Calculated properties

Calculations on orthorhombic AlCo<sub>2</sub>Ho<sub>6</sub> (Immm) with DFT (r2SCAN) yield a 11 component of the elastic stiffness tensor in Voigt notation of 109 GPa, a 12 component of the elastic stiffness tensor in Voigt notation of 35.1 GPa, a 13 component of the elastic stiffness tensor in Voigt notation of 38.7 GPa, a 22 component of the elastic stiffness tensor in Voigt notation of 95.2 GPa, a 23 component of the elastic stiffness tensor in Voigt notation of 29.2 GPa and a 33 component of the elastic stiffness tensor in Voigt notation of 101 GPa.

With DFT (r2SCAN), we obtain for monoclinic Au<sub>2</sub>Ca<sub>2</sub>GaIn<sub>3</sub> (Cm) a 46 component of the elastic stiffness tensor in Voigt notation of -0.2 GPa.

With DFT (r2SCAN), we obtain for orthorhombic GaPt<sub>2</sub>Sc (Cmcm) a 44 component of the elastic stiffness tensor in Voigt notation of 51.6 GPa, a 55 component of the elastic stiffness tensor in Voigt notation of 53.6 GPa and a 66 component of the elastic stiffness tensor in Voigt notation of 79.1 GPa.

Calculations on CaYZnIn (F-43m) with DFT (r2SCAN) yield a 11 component of the elastic stiffness tensor in Voigt notation of 79.6 GPa, a 12 component of the elastic stiffness tensor in Voigt notation of 36.3 GPa and a 44 component of the elastic stiffness tensor in Voigt notation of 43.9 GPa.

Calculations on orthorhombic PrRhSi<sub>2</sub> (Cmcm) with DFT (r2SCAN) yield a 11 component of the elastic stiffness tensor in Voigt notation of 185 GPa, a 12 component of the elastic stiffness tensor in Voigt notation of 84.7 GPa, a 13 component of the elastic stiffness tensor in Voigt notation of 81.6 GPa, a 22 component of the elastic stiffness tensor in Voigt notation of 221 GPa, a 23 component of the elastic stiffness tensor in Voigt notation of 101 GPa and a 33 component of the elastic stiffness tensor in Voigt notation of 190 GPa.

With DFT (r2SCAN), we obtain for monoclinic AuMgPd (Cm) a 44 component of the elastic stiffness tensor in Voigt notation of 65.8 GPa, a 55 component of the elastic stiffness tensor in Voigt notation of 41.3 GPa, a 66 component of the elastic stiffness tensor in Voigt notation of 62.5 GPa, a 15 component of the elastic stiffness tensor in Voigt notation of 18.5 GPa, a 25 component of the elastic stiffness tensor in Voigt notation of 1.5 GPa and a 35 component of the elastic stiffness tensor in Voigt notation of -17.3 GPa.

Calculations on SrAl2GeO6 (C2/c) with DFT (r2SCAN) yield a 44 component of the elastic stiffness tensor in Voigt notation of 29.4 GPa, a 55 component of the elastic stiffness tensor in Voigt notation of 48.8 GPa, a 66 component of the elastic stiffness tensor in Voigt notation of 42.9 GPa, a 15 component of the elastic stiffness tensor in Voigt notation of 15.6 GPa, a 25 component of the elastic stiffness tensor in Voigt notation of 8.3 GPa and a 35 component of the elastic stiffness tensor in Voigt notation of 7.4 GPa.

Calculations on Mg3Ni2Cu (Cmmm) with DFT (r2SCAN) yield a 44 component of the elastic stiffness tensor in Voigt notation of 71.0 GPa, a 55 component of the elastic stiffness tensor in Voigt notation of 71.4 GPa and a 66 component of the elastic stiffness tensor in Voigt notation of 5.3 GPa.

With DFT (r2SCAN), we obtain for Ni2Pt3Zn4 (C2/m) a 44 component of the elastic stiffness tensor in Voigt notation of 77.3 GPa, a 55 component of the elastic stiffness tensor in Voigt notation of 45.0 GPa, a 66 component of the elastic stiffness tensor in Voigt notation of 73.3 GPa, a 15 component of the elastic stiffness tensor in Voigt notation of 18.5 GPa, a 25 component of the elastic stiffness tensor in Voigt notation of -1.9 GPa and a 35 component of the elastic stiffness tensor in Voigt notation of -24.2 GPa.

Calculations on triclinic PdRh<sub>2</sub>Sr<sub>8</sub> (P-1) with DFT (r2SCAN) yield a 44 component of the elastic stiffness tensor in Voigt notation of 8.9 GPa, a 55 component of the elastic stiffness tensor in Voigt notation of 8.4 GPa, a 66 component of the elastic stiffness tensor in Voigt notation of 11.5 GPa, a 14 component of the elastic stiffness tensor in Voigt notation of -1.6 GPa, a 15 component of the elastic stiffness tensor in Voigt notation of 0.2 GPa and a 16 component of the elastic stiffness tensor in Voigt notation of -0.1 GPa.

Calculations on orthorhombic Al<sub>3</sub>BMgO<sub>9</sub>Si (Pnma) with DFT (r2SCAN) yield a 44 component of the elastic stiffness tensor in Voigt notation of 122 GPa, a 55 component of the elastic stiffness tensor in Voigt notation of 58.7 GPa and a 66 component of the elastic stiffness tensor in Voigt notation of 68.1 GPa.

With DFT (r2SCAN), we obtain for tetragonal In<sub>2</sub>LaMg (P4/mmm) a 11 component of the elastic stiffness tensor in Voigt notation of 92.5 GPa, a 12 component of the elastic stiffness tensor in Voigt notation of 20.7 GPa, a 13 component of the elastic stiffness tensor in Voigt notation of 34.6 GPa, a 33 component of the elastic stiffness tensor in Voigt notation of 103 GPa, a 44 component of the elastic stiffness tensor in Voigt notation of 43.4 GPa and a 66 component of the elastic stiffness tensor in Voigt notation of 41.1 GPa.

Calculations on tetragonal MoSi<sub>2</sub>Ti<sub>2</sub> (P4/mbm) with DFT (r2SCAN) yield a 11 component of the elastic stiffness tensor in Voigt notation of 341 GPa, a 12 component of the elastic stiffness tensor in Voigt notation of 153 GPa, a 13 component of the elastic stiffness tensor in Voigt notation of 108 GPa, a 33 component of the elastic stiffness tensor in Voigt notation of 253 GPa, a 44 component of the elastic stiffness tensor in Voigt notation of 139 GPa and a 66 component of the elastic stiffness tensor in Voigt notation of 127 GPa.

With DFT (r2SCAN), we obtain for cubic AsBa<sub>2</sub>O<sub>6</sub>Sc (Fm-3m) a 11 component of the elastic stiffness tensor in Voigt notation of 278 GPa, a 12 component of the elastic stiffness tensor in Voigt notation of 104 GPa and a 44 component of the elastic stiffness tensor in Voigt notation of 122 GPa.

Calculations on monoclinic Mo<sub>3</sub>Ta<sub>2</sub>V<sub>2</sub> (C2/m) with DFT (r2SCAN) yield a 44 component of the elastic stiffness tensor in Voigt notation of 61.9 GPa, a 55 component of the elastic stiffness tensor in Voigt notation of 64.9 GPa, a 66 component of the elastic stiffness tensor in Voigt notation of 94.7 GPa, a 15 component of the elastic stiffness tensor in Voigt notation of -17.8 GPa, a 25 component of the elastic stiffness tensor in Voigt notation of -16.9 GPa and a 35 component of the elastic stiffness tensor in Voigt notation of 28.8 GPa.

Calculations on rhombohedral Ca<sub>2</sub>Ni<sub>9</sub>Sr (R-3m) with DFT (r2SCAN) yield a 11 component of the elastic stiffness tensor in Voigt notation of 170 GPa, a 12 component of the elastic stiffness tensor in Voigt notation of 82.8 GPa, a 13 component of the elastic stiffness tensor in Voigt notation of 71.8 GPa, a 33 component of the elastic stiffness tensor in Voigt notation of 205 GPa, a 44 component of the elastic stiffness tensor in Voigt notation of 54.5 GPa and a 14 component of the elastic stiffness tensor in Voigt notation of 10.5 GPa.